Calculations on one N2 molecule in SiN:H (amorphous, H content 20 at.%, model Si44N62H26) (bottleneck of the migration path in one cell (ring of 6 Si, 6 N), centred 1.07 Å from the nearest unperturbed host atom, with a shortest contact of 2.14 Å between N and H) with transition-state theory on r2SCAN+rVV10 (remark: not checked against measurements; the glass is a bond-switching model; for the intact gas, which may also react with the glass; uncertain by an order of magnitude or more; a real film may be far more permeable) yield a base-10 logarithm of the gas permeability of that cell in mol/(m·s·Pa) at 25 °C in the dilute limit of -77.6, a base-10 logarithm of the gas permeability of that cell in mol/(m·s·Pa) at 200 °C in the dilute limit of -54.6 and a base-10 logarithm of the gas permeability of that cell in mol/(m·s·Pa) at 400 °C in the dilute limit of -42.8.

With transition-state theory on r2SCAN+rVV10, we obtain for one CH4 molecule in non-crystalline Si4O5N2 (remark: not checked against measurements; a learned potential made the glass; uncertain by an order of magnitude or more; a real film may be far more permeable) a log10 permeability in mol/(m s Pa) at 25 °C (dilute-gas limit, median of 5 cells) of -65.3, a log10 permeability in mol/(m s Pa) at 200 °C (dilute-gas limit, median of 5 cells) of -46.8, a log10 permeability in mol/(m s Pa) at 400 °C (dilute-gas limit, median of 5 cells) of -37.4 and a log10 permeability in mol/(m s Pa) at 900 °C (dilute-gas limit, median of 5 cells) of -27.8.

With transition-state theory on r2SCAN on r2SCAN+rVV10 geometries, we obtain for one CO molecule in porous low-k organosilicate glass (SiCOH) with two methyl groups per three Si atoms (simulated as Si27C18O45H54) (remark: not checked against measurements; the glass is a bond-switching model; uncertain by an order of magnitude or more; a real film may be far more permeable; in some cells what the saddle joins is unconfirmed, or a lower path may be missing, or the top is approximate, as no saddle converged, or the gas only turns or shifts at the saddle) a log10 permeability in mol/(m s Pa) at 25 °C (dilute-gas limit, median of 5 cells) of -13.3, a log10 permeability in mol/(m s Pa) at 200 °C (dilute-gas limit, median of 5 cells) of -13.2 and a log10 permeability in mol/(m s Pa) at 400 °C (dilute-gas limit, median of 5 cells) of -13.1.

Calculations on one Ar atom in normal-density amorphous SiO2 generated by bond switching with transition-state theory on r2SCAN+rVV10 (remark: this method missed its lab check on average over such films; the glass is a bond-switching model; uncertain by an order of magnitude or more; this model of silica is too open, and so too permeable) yield a log10 permeability in mol/(m s Pa) at 25 °C (dilute-gas limit, median of 5 cells) of -30.3, a log10 permeability in mol/(m s Pa) at 200 °C (dilute-gas limit, median of 5 cells) of -24.4, a log10 permeability in mol/(m s Pa) at 400 °C (dilute-gas limit, median of 5 cells) of -21.3 and a log10 permeability in mol/(m s Pa) at 900 °C (dilute-gas limit, median of 5 cells) of -18.3.

Calculations on one HF molecule in amorphous SiBCN (hydrogen content 8 at.%, cell composition Si28B24N54C8H10) with transition-state theory on r2SCAN on r2SCAN+rVV10 geometries (remark: not checked against measurements; the glass is a bond-switching model; for the intact gas, which may also react with the glass; may be too low, as a cell with no path isn't counted; uncertain by an order of magnitude or more; a real film may be far more permeable; in some cells the gas reacts beyond the saddle) yield a log10 permeability in mol/(m s Pa) at 200 °C (dilute-gas limit, median of 3 cells) of -15.6 and a log10 permeability in mol/(m s Pa) at 400 °C (dilute-gas limit, median of 3 cells) of -15.3.

With transition-state theory on rev-vdW-DF2 on r2SCAN+rVV10 geometries, we obtain for one H2O molecule in OH-containing amorphous SiO2 (OH/Si molar ratio 1/6, cell composition Si36O75H6) (remark: not checked against measurements; the glass is a bond-switching model; uncertain by an order of magnitude or more; a real film may be far more permeable; in some cells a lower path may be missing) a log10 permeability in mol/(m s Pa) at 200 °C (dilute-gas limit, median of 5 cells) of -19.6 and a log10 permeability in mol/(m s Pa) at 400 °C (dilute-gas limit, median of 5 cells) of -18.4.

With transition-state theory on r2SCAN+rVV10, we obtain for one CO2 molecule in a-SiCN:H with 39 at.% H (modeled as Si36N22C28H54) (at the bottleneck in one periodic cell, closest contact 2.02 Å between C of the gas and H of the glass, opening centred 1.9 Å from the nearest atom of the undisturbed structure) (remark: not checked against measurements; the glass is a bond-switching model; for the intact gas, which may also react with the glass; uncertain by an order of magnitude or more; a real film may be far more permeable) a base-10 logarithm of the gas permeability of that cell in mol/(m·s·Pa) at 200 °C in the dilute limit of -17.5 and a base-10 logarithm of the gas permeability of that cell in mol/(m·s·Pa) at 400 °C in the dilute limit of -16.8.

With transition-state theory on r2SCAN+rVV10, we obtain for one CO molecule in Si30C10O55H30 supercell representing OSG (SiCOH) with 1 terminal methyl per 3 Si (at the bottleneck in one periodic cell, closest contact 2.41 Å between O of the gas and H of the glass, opening centred 1.69 Å from the nearest atom of the undisturbed structure) (remark: not checked against measurements; the glass is a bond-switching model; uncertain by an order of magnitude or more; a real film may be far more permeable) a base-10 logarithm of the gas permeability of that cell in mol/(m·s·Pa) at 25 °C in the dilute limit of -21.9, a base-10 logarithm of the gas permeability of that cell in mol/(m·s·Pa) at 200 °C in the dilute limit of -19.3 and a base-10 logarithm of the gas permeability of that cell in mol/(m·s·Pa) at 400 °C in the dilute limit of -17.9.